Simulation summary

crystal	space group	functional	volume [Å³ per atom]
Ga2RuLa5	Pbam, no. 55	r2SCAN meta-GGA	29